Calculated properties

rhombohedral LaZnSbS (R-3m), Sc atom occupying a La lattice site, 1 in 8 by r2SCAN meta-GGA -> lattice parameter a 4.570 Å, length of lattice vector c 35.27 Å, mean dopant–neighbour distance over the 4 closest atoms 2.485 Å, volume change per atom -1.565 %
rhombohedral CoPt3Se8 (R-3m), Pd atom occupying a Pt lattice site, 8.33% Pd by r²SCAN+rVV10 -> density of states within about 0.4 eV of the Fermi energy 0.349 states/eV per atom
tetragonal Mg6ZnGa (I4/mmm), Tl atom occupying a Ga lattice site, 1 in 5 by r2SCAN meta-GGA -> substitution energy E_sub 0.4 eV
SrAuZnSi2 (I-4m2), neutral Au vacancy, 25-atom cell, from the pure elements by r2SCAN meta-GGA -> E_f 1.5 eV
tetragonal YPt2Cu2 (100) (I4/mmm), 7.5 Å film by r2SCAN meta-GGA -> density of states within about 0.2 eV of the Fermi energy 0.310 states/eV per atom
Sc2IrPt (Cmmm), neutral Ir vacancy, 32-atom cell by r2SCAN meta-GGA -> density of states within about 0.4 eV of the Fermi energy 0.471 states/eV per atom
In3Ga2PAs4 (Imm2) by r2SCAN meta-GGA -> mean atomic volume 26 Å³ per atom
tetragonal La4Cu4O4SSe3 (P4mm) by evGW@r²SCAN -> theoretical maximum bandgap in the neighbourhood of the Fermi energy 2.828 eV, theoretical energy gap between occupied and unoccupied states 2.828 eV
monoclinic Sr4Cu4Si3Ge5 (Cm) by HSE06 hybrid DFT -> density of states within about 0.4 eV of the Fermi energy 0.259 states/eV per atom
trigonal Zr3CoAl3Sn2 (P31m), neutral antisite Co on the Sn sublattice, 27-atom cell by DFT (PBEsol) -> total spin moment per cell 0.000 μ_B, maximum spin magnetic moment on a single atom 0.000 μ_B
hexagonal tungsten carbide, Au atom occupying a W lattice site, 1 in 18 by r2SCAN meta-GGA -> substitution energy E_sub 5.9 eV
tetragonal YZrBi (100) (P4/nmm), 4.3 Å film by N12 -> electron work function 3.1 eV
YPd2Si (P63/mmc) by PET-OMAD-S (machine-learned potential) -> formation enthalpy -0.9 eV/atom
rhombohedral Ba3La4O9 (R3) by SevenNet-l3i5 (machine-learned potential) -> formation enthalpy -3.1 eV/atom
Mg2InBi (P4/mmm) by rev-vdW-DF2 -> density of states within about 0.4 eV of the Fermi energy 0.396 states/eV per atom
tetragonal La2Ni4GeSb3 (P-4m2), As atom occupying a Sb lattice site (4-fold site), 1 in 12 by PET-MAD-S 1.6 (machine-learned potential) -> substitution energy E_sub -0.6 eV